According to HSE06, Sn on Si's site next to interstitial F in diamond cubic Si (Fd-3m) (charge 0, spin 1/2, about Cs symmetry, nucleus: Si with 4 Si at 2.33 to 2.36 Å, 5.42 Å from the atom with the most spin, mean of 2 alike) (remark: this charge is never the stable one; probably depends on the cell's size; the isotropic part lacks core polarization) has an A_iso(²⁹Si) of -38.6 MHz and an axial component b of the ²⁹Si hyperfine tensor (A∥ = a + 2b) of -1.76 MHz. According to HSE06, the B–C complex (B_{C}–C_{i}) in 4H-silicon carbide (P6_3mc) (4H polytype, charge 0, spin 1/2, on the quasi-cubic site of C, about Cs symmetry, nucleus: Si with 4 C at 1.91 to 1.94 Å, 2.49 Å from the atom with the most spin) (remark: this charge is never the stable one; the isotropic part lacks core polarization) has an A_iso(²⁹Si) of 10.0 MHz and an axial component b of the ²⁹Si hyperfine tensor (A∥ = a + 2b) of -2.83 MHz. At the r2SCAN on HSE06 geometries level, a vacancy of Si next to interstitial O in beta-Si3N4 (P63/m) (charge -3, spin 1/2, about Cs symmetry, nucleus: Si with 4 N at 1.72 to 1.74 Å, 4.1 Å from the atom with the most spin, mean of 2 alike) (remark: the isotropic part lacks core polarization) shows an A_iso(²⁹Si) of -1.64 MHz and an axial component b of the ²⁹Si hyperfine tensor (A∥ = a + 2b) of -0.41 MHz. At the PBEsol on HSE06 geometries level, interstitial F next to interstitial H in alpha-quartz SiO2 (P3221) (charge +1, spin 1/2, about C1 symmetry, nucleus: Si with 4 O at 1.60 to 1.63 Å, 3.06 Å from the atom with the most spin) (remark: HSE06, which gave the structure, may spread the hole too far; the isotropic part lacks core polarization) shows an A_iso(²⁹Si) of 3.24 MHz and an axial component b of the ²⁹Si hyperfine tensor (A∥ = a + 2b) of -0.79 MHz. According to PBEsol on HSE06 geometries, a substitutional Cu impurity at the Si site in zinc-blende SiGe (an ordered alloy, charge 0, spin 1/2, about Cs symmetry, nucleus: Si with 4 Ge at 2.39 to 2.41 Å, 6.04 Å from the atom with the most spin, mean of 2 alike) (remark: not the lowest state that a search found; not HSE06's ground state; probably depends on the cell's size; a mean over unlike nuclei or directions; sensitive to the k-mesh; rough, as it's sensitive to the k-mesh; the isotropic part lacks core polarization) has an A_iso(²⁹Si) of -9.39 MHz and an axial component b of the ²⁹Si hyperfine tensor (A∥ = a + 2b) of -2.94 MHz.